DFT results

Calculations on Rb$_{2}$K$_{3}$InPb$_{8}$ [R-3m, rhombohedral] with r²SCAN yield an avg. Bader charge (Rb) of 0.72 e, an avg. Bader charge (K) of 0.77 e, an avg. Bader charge (In) of -0.06 e and an avg. Bader charge (Pb) of -0.46 e. With r²SCAN, we obtain for Sr$_{3}$Ni$_{2}$In$_{3}$ [C2/m, monoclinic] an avg. Bader charge (Sr) of 1.30 e, an avg. Bader charge (Ni) of -0.74 e and an avg. Bader charge (In) of -0.81 e. With r²SCAN, we obtain for Zr$_{2}$TiIr$_{3}$ [Imma, orthorhombic] an avg. Bader charge (Zr) of 1.59 e, an avg. Bader charge (Ti) of 1.59 e and an avg. Bader charge (Ir) of -1.59 e. With r²SCAN, we obtain for TlAgZrF$_{6}$ [P312, trigonal] an avg. Bader charge (Tl) of 0.93 e, an avg. Bader charge (Ag) of 0.81 e, an avg. Bader charge (Zr) of 2.87 e and an avg. Bader charge (F) of -0.77 e. Calculations on Hf$_{10}$Ge$_{7}$ [P-31m, trigonal] with r²SCAN yield an avg. Bader charge (Hf) of 1.22 e and an avg. Bader charge (Ge) of -1.74 e. Calculations on Ti4AuC2Sb [P-6m2] with r²SCAN yield an avg. Bader charge (Ti) of 1.55 e, an avg. Bader charge (Au) of -1.15 e, an avg. Bader charge (C) of -2.08 e and an avg. Bader charge (Sb) of -0.89 e. With r²SCAN, we obtain for Y$_{3}$Mg$_{3}$PdCu$_{2}$ [P-62m, hexagonal] an avg. Bader charge (Y) of 1.51 e, an avg. Bader charge (Mg) of 1.28 e, an avg. Bader charge (Pd) of -3.40 e and an avg. Bader charge (Cu) of -2.49 e. With r²SCAN, we obtain for NpCr$_{2}$Si$_{2}$ [I4/mmm, tetragonal] an avg. Bader charge (Np) of 1.40 e, an avg. Bader charge (Cr) of 0.45 e and an avg. Bader charge (Si) of -1.15 e. With r2SCAN+U+rVV10, we obtain for Cs$_{3}$Cu$_{2}$Cl$_{7}$ [Ccce, orthorhombic] an avg. Bader charge (Cs) of 0.87 e, an avg. Bader charge (Cu) of 0.99 e and an avg. Bader charge (Cl) of -0.65 e. Calculations on La3FeAu [C2/m] with r²SCAN yield an avg. Bader charge (La) of 0.92 e, an avg. Bader charge (Fe) of -1.10 e and an avg. Bader charge (Au) of -1.67 e. Calculations on La$_{3}$Mg$_{3}$Pd$_{2}$In [P-62m, hexagonal] with r²SCAN yield an avg. Bader charge (La) of 1.26 e, an avg. Bader charge (Mg) of 1.24 e, an avg. Bader charge (Pd) of -2.30 e and an avg. Bader charge (In) of -2.91 e. Calculations on Cu$_{2}$IrGa [F-43m, cubic] with r²SCAN yield an avg. Bader charge (Cu) of 0.18 e, an avg. Bader charge (Ir) of -0.99 e and an avg. Bader charge (Ga) of 0.63 e.